Relaxed structures from a DFT study of RhCl(CO)2 adsorbed on Rh(211) precovered with 11.2 H per nm²

They can include metastable forms and reference structures, such as a clean host or a free molecule. Learned potentials proposed many of the starting structures, and made any amorphous part.

A slab (C2ClH12O2Rh73), relaxed in rev-vdW-DF2 with the first 36 atoms held:
90
Lattice="10.4379 0 0 -2.0876 10.227 0 0 0 25" pbc="T T F"
Rh 9.394 0.852 6
Rh 7.307 2.557 6
Rh 5.219 4.261 6
Rh 3.131 5.966 6
Rh 1.044 7.67 6
Rh -1.044 9.375 6
Rh 3.479 0 6.778
Rh 1.392 1.704 6.778
Rh -0.696 3.409 6.778
Rh 7.654 5.114 6.778
Rh 5.567 6.818 6.778
Rh 3.479 8.523 6.778
Rh 5.915 0.852 7.556
Rh 3.827 2.557 7.556
Rh 1.74 4.261 7.556
Rh -0.348 5.966 7.556
Rh 8.002 7.67 7.556
Rh 5.915 9.375 7.556
Rh 0 0 8.334
Rh 8.35 1.704 8.334
Rh 6.263 3.409 8.334
Rh 4.175 5.114 8.334
Rh 2.088 6.818 8.334
Rh 0 8.523 8.334
Rh 2.436 0.852 9.112
Rh 0.348 2.557 9.112
Rh 8.698 4.261 9.112
Rh 6.611 5.966 9.112
Rh 4.523 7.67 9.112
Rh 2.436 9.375 9.112
Rh 6.959 0 9.89
Rh 4.871 1.704 9.89
Rh 2.783 3.409 9.89
Rh 0.696 5.114 9.89
Rh -1.392 6.818 9.89
Rh 6.959 8.523 9.89
Rh 9.391 0.85 10.634
Rh 7.299 2.547 10.64
Rh 5.216 4.255 10.642
Rh 3.129 5.961 10.642
Rh 1.034 7.668 10.641
Rh -1.046 9.368 10.638
Rh 1.376 1.688 11.422
Rh 9.737 3.396 11.431
Rh 7.637 5.095 11.425
Rh 5.55 6.792 11.428
Rh 3.467 8.499 11.426
Rh 1.384 10.221 11.428
Rh 5.926 0.839 12.211
Rh 3.809 2.541 12.186
Rh 1.73 4.245 12.188
Rh -0.344 5.963 12.181
Rh 7.993 7.677 12.209
Rh 5.912 9.38 12.19
Rh 10.427 0 12.914
Rh 8.363 1.689 12.988
Rh 6.244 3.381 13.044
Rh 4.154 5.085 13.043
Rh 2.066 6.79 13.044
Rh -0.012 8.523 12.998
Rh 2.428 9.394 13.748
Rh 8.726 4.25 13.757
Rh 6.618 5.96 13.783
Rh 4.525 7.67 13.78
Rh 2.407 0.8 13.906
Rh 0.317 2.539 13.906
H 7.605 2.849 14.178
H 5.501 4.579 14.206
H 3.391 6.308 14.208
H 1.282 8.011 14.178
Rh 6.964 0.082 14.534
Rh 4.82 1.699 14.472
Rh 2.769 3.392 14.475
Rh 0.686 5.085 14.479
Rh -1.345 6.821 14.485
Rh 7.015 8.532 14.518
H 5.837 7.128 14.94
H 3.747 8.867 14.927
H 7.935 5.434 14.951
H 8.604 8.295 15.369
Rh 0.259 0.284 15.495
H 6.164 1.312 15.496
H 4.118 2.934 15.508
H 2.06 4.633 15.493
H 0.016 6.356 15.494
C 2.242 0.259 15.781
C -0.018 2.259 15.829
Cl 6.384 9.986 16.406
O -0.304 2.821 16.821
O 0.732 10.21 16.768

A slab (C2ClH12O2Rh73), relaxed in rev-vdW-DF2 with the first 36 atoms held:
90
Lattice="10.4379 0 0 -2.0876 10.227 0 0 0 25" pbc="T T F"
Rh 9.394 0.852 6
Rh 7.307 2.557 6
Rh 5.219 4.261 6
Rh 3.131 5.966 6
Rh 1.044 7.67 6
Rh -1.044 9.375 6
Rh 3.479 0 6.778
Rh 1.392 1.704 6.778
Rh -0.696 3.409 6.778
Rh 7.654 5.114 6.778
Rh 5.567 6.818 6.778
Rh 3.479 8.523 6.778
Rh 5.915 0.852 7.556
Rh 3.827 2.557 7.556
Rh 1.74 4.261 7.556
Rh -0.348 5.966 7.556
Rh 8.002 7.67 7.556
Rh 5.915 9.375 7.556
Rh 0 0 8.334
Rh 8.35 1.704 8.334
Rh 6.263 3.409 8.334
Rh 4.175 5.114 8.334
Rh 2.088 6.818 8.334
Rh 0 8.523 8.334
Rh 2.436 0.852 9.112
Rh 0.348 2.557 9.112
Rh 8.698 4.261 9.112
Rh 6.611 5.966 9.112
Rh 4.523 7.67 9.112
Rh 2.436 9.375 9.112
Rh 6.959 0 9.89
Rh 4.871 1.704 9.89
Rh 2.783 3.409 9.89
Rh 0.696 5.114 9.89
Rh -1.392 6.818 9.89
Rh 6.959 8.523 9.89
Rh 9.387 0.849 10.639
Rh 5.216 4.24 10.635
Rh 3.116 5.949 10.649
Rh 1.031 7.658 10.641
Rh -1.056 9.363 10.644
Rh 7.294 2.55 10.654
Rh 1.372 1.684 11.415
Rh 9.73 3.404 11.414
Rh 5.557 6.794 11.417
Rh 3.464 8.504 11.408
Rh 1.372 10.211 11.413
Rh 7.63 5.106 11.454
Rh 5.909 0.85 12.189
Rh 3.825 2.558 12.196
Rh 1.734 4.256 12.206
Rh -0.347 5.967 12.213
Rh 7.994 7.659 12.206
Rh 5.917 9.382 12.18
Rh 8.362 1.68 13.021
Rh 6.218 3.411 13.022
Rh 4.16 5.122 12.989
Rh 2.079 6.829 13.002
Rh 0.006 8.531 12.996
Rh 8.339 10.221 13.014
Rh 2.408 0.828 13.737
Rh 0.319 2.503 13.732
Rh 4.514 7.668 13.71
Rh 2.408 9.352 13.739
Rh 8.702 4.25 13.76
Rh 6.536 5.954 13.842
H 7.557 2.89 14.186
Rh 6.975 0.013 14.474
Rh 4.879 1.695 14.48
Rh -1.374 6.869 14.539
Rh 6.947 8.546 14.471
Rh 2.799 3.407 14.555
Rh 0.73 5.125 14.585
H -0.29 8.19 14.702
H 3.699 0.268 14.916
H 1.645 1.954 14.918
H -0.466 3.737 14.924
H 7.99 5.442 14.929
H 3.753 8.867 14.898
Rh 3.156 6.011 15.337
H 6.247 1.256 15.49
H 4.205 2.931 15.5
H 6.279 9.828 15.472
H -0.162 6.24 15.613
H 8.224 8.007 15.566
Cl 5.474 5.818 16.011
C 2.007 4.42 16.165
C 2.544 7.242 16.598
O 1.735 4.119 17.274
O 2.127 7.981 17.376

A slab (C2ClH12O2Rh73), relaxed in rev-vdW-DF2 with the first 36 atoms held:
90
Lattice="10.4379 0 0 -2.0876 10.227 0 0 0 25" pbc="T T F"
Rh 9.394 0.852 6
Rh 7.307 2.557 6
Rh 5.219 4.261 6
Rh 3.131 5.966 6
Rh 1.044 7.67 6
Rh -1.044 9.375 6
Rh 3.479 0 6.778
Rh 1.392 1.704 6.778
Rh -0.696 3.409 6.778
Rh 7.654 5.114 6.778
Rh 5.567 6.818 6.778
Rh 3.479 8.523 6.778
Rh 5.915 0.852 7.556
Rh 3.827 2.557 7.556
Rh 1.74 4.261 7.556
Rh -0.348 5.966 7.556
Rh 8.002 7.67 7.556
Rh 5.915 9.375 7.556
Rh 0 0 8.334
Rh 8.35 1.704 8.334
Rh 6.263 3.409 8.334
Rh 4.175 5.114 8.334
Rh 2.088 6.818 8.334
Rh 0 8.523 8.334
Rh 2.436 0.852 9.112
Rh 0.348 2.557 9.112
Rh 8.698 4.261 9.112
Rh 6.611 5.966 9.112
Rh 4.523 7.67 9.112
Rh 2.436 9.375 9.112
Rh 6.959 0 9.89
Rh 4.871 1.704 9.89
Rh 2.783 3.409 9.89
Rh 0.696 5.114 9.89
Rh -1.392 6.818 9.89
Rh 6.959 8.523 9.89
Rh 9.391 0.842 10.638
Rh 7.302 2.547 10.634
Rh 5.212 4.244 10.633
Rh 1.032 7.662 10.641
Rh -1.046 9.368 10.645
Rh 3.12 5.952 10.657
Rh 1.38 1.674 11.428
Rh 9.734 3.385 11.415
Rh 7.631 5.106 11.435
Rh 5.553 6.809 11.411
Rh 1.385 10.217 11.425
Rh 3.479 8.5 11.458
Rh 5.92 0.858 12.192
Rh 3.823 2.556 12.189
Rh 1.724 4.253 12.193
Rh -0.352 5.963 12.196
Rh 8.004 7.668 12.183
Rh 5.923 9.383 12.2
Rh 8.362 1.726 12.991
Rh 6.271 3.4 12.978
Rh 4.174 5.079 12.98
Rh 2.054 6.8 13.023
Rh -0.019 8.516 13.036
Rh 8.307 10.22 13.038
Rh 0.341 2.539 13.746
Rh 6.604 5.92 13.742
Rh 2.425 0.853 13.792
Rh 8.678 4.221 13.756
Rh 4.538 7.645 13.813
Rh 2.445 9.411 13.783
H 3.295 6.262 14.12
H 1.325 8.006 14.192
H -0.811 9.71 14.2
Rh 7.011 0.029 14.499
Rh 4.955 1.748 14.542
Rh 0.671 5.109 14.478
Rh -1.388 6.81 14.481
Rh 6.983 8.512 14.493
Rh 2.74 3.441 14.551
H 8.022 1.421 14.68
H -0.478 3.674 14.935
H 7.95 5.379 14.934
H 3.739 8.906 14.943
H 3.767 0.31 14.958
H 1.624 2.031 14.975
Rh 5.138 4.29 15.413
H -0.034 6.373 15.491
H 8.358 8.064 15.498
H 6.27 9.755 15.501
Cl 5.357 6.621 16.001
C 5.79 2.496 16.123
C 3.291 4.111 16.312
O 6.408 2.345 17.111
O 2.91 4.359 17.392

A slab (C2ClH12O2Rh73), relaxed in rev-vdW-DF2 with the first 36 atoms held:
90
Lattice="10.4379 0 0 -2.0876 10.227 0 0 0 25" pbc="T T F"
Rh 9.394 0.852 6
Rh 7.307 2.557 6
Rh 5.219 4.261 6
Rh 3.131 5.966 6
Rh 1.044 7.67 6
Rh -1.044 9.375 6
Rh 3.479 0 6.778
Rh 1.392 1.704 6.778
Rh -0.696 3.409 6.778
Rh 7.654 5.114 6.778
Rh 5.567 6.818 6.778
Rh 3.479 8.523 6.778
Rh 5.915 0.852 7.556
Rh 3.827 2.557 7.556
Rh 1.74 4.261 7.556
Rh -0.348 5.966 7.556
Rh 8.002 7.67 7.556
Rh 5.915 9.375 7.556
Rh 0 0 8.334
Rh 8.35 1.704 8.334
Rh 6.263 3.409 8.334
Rh 4.175 5.114 8.334
Rh 2.088 6.818 8.334
Rh 0 8.523 8.334
Rh 2.436 0.852 9.112
Rh 0.348 2.557 9.112
Rh 8.698 4.261 9.112
Rh 6.611 5.966 9.112
Rh 4.523 7.67 9.112
Rh 2.436 9.375 9.112
Rh 6.959 0 9.89
Rh 4.871 1.704 9.89
Rh 2.783 3.409 9.89
Rh 0.696 5.114 9.89
Rh -1.392 6.818 9.89
Rh 6.959 8.523 9.89
Rh 9.392 0.845 10.642
Rh 7.306 2.547 10.634
Rh 5.213 4.246 10.634
Rh 3.124 5.958 10.649
Rh 1.033 7.665 10.638
Rh -1.046 9.369 10.646
Rh 1.379 1.678 11.435
Rh 9.738 3.387 11.417
Rh 7.635 5.106 11.433
Rh 5.555 6.809 11.41
Rh 1.38 10.218 11.423
Rh 3.477 8.502 11.457
Rh 5.923 0.86 12.189
Rh 3.826 2.558 12.188
Rh 1.731 4.258 12.191
Rh -0.351 5.965 12.195
Rh 8.005 7.671 12.187
Rh 5.916 9.375 12.194
Rh 8.325 1.715 13.007
Rh 6.278 3.399 12.976
Rh 4.176 5.087 12.977
Rh 2.055 6.796 13.017
Rh -0.007 8.519 13.037
Rh 8.314 10.196 13.057
Rh 6.606 5.923 13.733
Rh 2.445 0.858 13.795
Rh 0.35 2.558 13.782
Rh 8.671 4.224 13.759
Rh 4.53 7.644 13.817
Rh 2.446 9.409 13.788
H 3.293 6.253 14.123
H 9.617 1.205 14.19
H 1.329 8.002 14.192
H -0.787 9.697 14.202
Rh 7.004 0.009 14.463
Rh 4.97 1.743 14.542
Rh 0.673 5.119 14.476
Rh -1.385 6.813 14.483
Rh 6.964 8.498 14.503
Rh 2.757 3.45 14.55
H -0.473 3.69 14.949
H 7.95 5.391 14.935
H 3.705 8.899 14.948
H 3.764 0.312 14.963
H 1.641 2.046 14.983
Rh 5.166 4.291 15.405
H -0.024 6.39 15.489
H 8.346 8.058 15.5
H 6.31 9.803 15.46
C 5.936 2.515 16.036
Cl 5.343 6.63 16.01
C 3.331 4.067 16.324
O 6.649 2.374 16.96
O 2.966 4.282 17.417

A slab (C2ClH12O2Rh73), relaxed in rev-vdW-DF2 with the first 36 atoms held:
90
Lattice="10.4379 0 0 -2.0876 10.227 0 0 0 25" pbc="T T F"
Rh 9.394 0.852 6
Rh 7.307 2.557 6
Rh 5.219 4.261 6
Rh 3.131 5.966 6
Rh 1.044 7.67 6
Rh -1.044 9.375 6
Rh 3.479 0 6.778
Rh 1.392 1.704 6.778
Rh -0.696 3.409 6.778
Rh 7.654 5.114 6.778
Rh 5.567 6.818 6.778
Rh 3.479 8.523 6.778
Rh 5.915 0.852 7.556
Rh 3.827 2.557 7.556
Rh 1.74 4.261 7.556
Rh -0.348 5.966 7.556
Rh 8.002 7.67 7.556
Rh 5.915 9.375 7.556
Rh 0 0 8.334
Rh 8.35 1.704 8.334
Rh 6.263 3.409 8.334
Rh 4.175 5.114 8.334
Rh 2.088 6.818 8.334
Rh 0 8.523 8.334
Rh 2.436 0.852 9.112
Rh 0.348 2.557 9.112
Rh 8.698 4.261 9.112
Rh 6.611 5.966 9.112
Rh 4.523 7.67 9.112
Rh 2.436 9.375 9.112
Rh 6.959 0 9.89
Rh 4.871 1.704 9.89
Rh 2.783 3.409 9.89
Rh 0.696 5.114 9.89
Rh -1.392 6.818 9.89
Rh 6.959 8.523 9.89
Rh 9.387 0.841 10.638
Rh 7.296 2.538 10.638
Rh 5.202 4.255 10.641
Rh 3.122 5.956 10.64
Rh 1.041 7.663 10.64
Rh -1.05 9.362 10.644
Rh 1.382 1.684 11.411
Rh 9.721 3.397 11.425
Rh 7.631 5.094 11.419
Rh 3.479 8.507 11.409
Rh 1.377 10.201 11.418
Rh 5.569 6.786 11.461
Rh 5.903 0.853 12.193
Rh 3.824 2.549 12.191
Rh 1.74 4.258 12.187
Rh -0.335 5.973 12.178
Rh 8.009 7.673 12.201
Rh 5.917 9.374 12.191
Rh -0.001 0.014 12.997
Rh 8.367 1.687 12.987
Rh 6.284 3.369 13.022
Rh 4.144 5.081 13.024
Rh 2.071 6.829 13.003
Rh -0.013 8.498 13.052
Rh 2.437 0.828 13.742
Rh 0.34 2.516 13.745
Rh 8.71 4.236 13.722
Rh 6.63 5.927 13.841
Rh 4.515 7.684 13.772
Rh 2.415 9.363 13.754
H 5.388 4.535 14.129
H 3.39 6.297 14.187
Rh 6.958 0.026 14.52
Rh 2.768 3.382 14.488
Rh 0.728 5.133 14.473
Rh -1.357 6.815 14.488
Rh 6.983 8.554 14.499
H 0.705 9.365 14.472
Rh 4.863 1.702 14.553
H 7.901 9.999 14.689
H 1.627 1.967 14.943
H -0.36 3.734 14.901
H 5.812 7.194 14.944
H 3.763 8.79 14.949
Rh 7.446 2.47 15.377
H 0.072 6.447 15.447
H 2.065 4.644 15.501
H 8.344 8.067 15.483
H 4.043 2.88 15.565
Cl 7.359 4.88 15.996
C 5.988 1.182 16.152
C 8.768 1.921 16.563
O 5.762 0.786 17.244
O 9.582 1.555 17.292
